Crystal; Symmetry; Method; Result
Ag5AlF8; I-4; DFT-r2SCAN; "mean Bader charge (Ag) 0.75 e; mean Bader charge (Al) 2.62 e; mean Bader charge (F) -0.80 e"
Ac5Am; Cmmm; DFT-r2SCAN; "mean Bader charge (Ac) 0.04 e; mean Bader charge (Am) -0.18 e"
Cs2TlVF6; R-3m; r2SCAN+U; "mean Bader charge (Cs) 0.92 e; mean Bader charge (Tl) 0.88 e; mean Bader charge (V) 2.11 e; mean Bader charge (F) -0.81 e"
Ca4IrO6; R-3c; DFT-r2SCAN; "mean Bader charge (Ca) 1.56 e; mean Bader charge (Ir) 1.58 e; mean Bader charge (O) -1.30 e"
La3NiRh; C2/m; DFT-r2SCAN; "mean Bader charge (La) 1.01 e; mean Bader charge (Ni) -1.32 e; mean Bader charge (Rh) -1.72 e"
Rb7EuFe6O2(PO4)8; P-1; r2SCAN+U; "mean Bader charge (Rb) 0.90 e; mean Bader charge (Eu) 2.23 e; mean Bader charge (Fe) 1.98 e; mean Bader charge (P) 3.87 e; mean Bader charge (O) -1.51 e"
CsLaGe2O6; C2/c; DFT-r2SCAN; "mean Bader charge (Cs) 0.87 e; mean Bader charge (La) 2.22 e; mean Bader charge (Ge) 2.46 e; mean Bader charge (O) -1.34 e"
MgBr2·H2O; Pnma; r2SCAN+rVV10; "mean Bader charge (Mg) 1.73 e; mean Bader charge (O) -1.31 e; mean Bader charge (H) 0.62 e; mean Bader charge (Br) -0.83 e"
Sc2Ni; Pnma; DFT-r2SCAN; "mean Bader charge (Sc) 1.31 e; mean Bader charge (Ni) -2.62 e"
BaMn(CO3)2; R-3; r2SCAN+U; "mean Bader charge (Ba) 1.70 e; mean Bader charge (Mn) 1.64 e; mean Bader charge (C) 2.36 e; mean Bader charge (O) -1.34 e"
AgHgAsS3; Cc; DFT-r2SCAN; "mean Bader charge (Ag) 0.45 e; mean Bader charge (Hg) 0.59 e; mean Bader charge (As) 0.88 e; mean Bader charge (S) -0.64 e"
BaZnSi2; Pnma; DFT-r2SCAN; "mean Bader charge (Ba) 1.19 e; mean Bader charge (Zn) 0.10 e; mean Bader charge (Si) -0.64 e"
YCo2Al10; Cmcm; DFT-r2SCAN; "mean Bader charge (Y) 1.52 e; mean Bader charge (Co) -3.52 e; mean Bader charge (Al) 0.55 e"
Zn3CoAl8O16; P-4m2; r2SCAN+U; "mean Bader charge (Zn) 1.33 e; mean Bader charge (Co) 1.37 e; mean Bader charge (Al) 2.58 e; mean Bader charge (O) -1.63 e"
Sr2PdPt3Ga4; P-4m2; DFT-r2SCAN; "mean Bader charge (Sr) 1.44 e; mean Bader charge (Pd) -0.62 e; mean Bader charge (Pt) -1.34 e; mean Bader charge (Ga) 0.44 e"
C14H16N4S2Si; P-1; r2SCAN+rVV10; "mean Bader charge (N) -1.46 e; mean Bader charge (H) 0.03 e; mean Bader charge (Si) 3.01 e; mean Bader charge (C) 0.17 e; mean Bader charge (S) -0.07 e"
SbSe2; R-3m; r2SCAN+rVV10; "mean Bader charge (Sb) 1.09 e; mean Bader charge (Se) -0.55 e"
KNa2CuF8; P-1; DFT-r2SCAN; "mean Bader charge (K) 0.92 e; mean Bader charge (Na) 0.91 e; mean Bader charge (Cu) 1.81 e; mean Bader charge (F) -0.57 e"
K5SnAs3; P21/c; r2SCAN+rVV10; "mean Bader charge (K) 0.74 e; mean Bader charge (Sn) 0.63 e; mean Bader charge (As) -1.44 e"
KNaSO4; P-3m1; DFT-r2SCAN; "mean Bader charge (K) 0.87 e; mean Bader charge (Na) 0.92 e; mean Bader charge (S) 4.06 e; mean Bader charge (O) -1.46 e"
CaPb3I2Br6; C2/m; r2SCAN+rVV10; "mean Bader charge (Ca) 1.57 e; mean Bader charge (Pb) 1.15 e; mean Bader charge (I) -0.49 e; mean Bader charge (Br) -0.67 e"
KSi2BO6; P212121; DFT-r2SCAN; "mean Bader charge (K) 0.89 e; mean Bader charge (Si) 3.34 e; mean Bader charge (B) 2.46 e; mean Bader charge (O) -1.67 e"
Cr3SBr4Cl3; P3m1; r2SCAN+U+rVV10; "mean Bader charge (Cr) 1.51 e; mean Bader charge (S) -0.78 e; mean Bader charge (Br) -0.49 e; mean Bader charge (Cl) -0.60 e"
Cs2AlBS4; Fddd; r2SCAN+rVV10; "mean Bader charge (Cs) 0.83 e; mean Bader charge (Al) 2.34 e; mean Bader charge (B) 1.53 e; mean Bader charge (S) -1.39 e"